First-principles data

an α-In2Se3-type monolayer of In2S2Se (S-In-S-In-Se from the bottom), the polar form is the one with its fourfold metal below, in a form with sixfold metals and the middle anion centred (AbCaB), on its own relaxed lattice | r2SCAN (remark: not checked against measurements) | energy relative to the polar form: 105.52 meV per 5-atom cell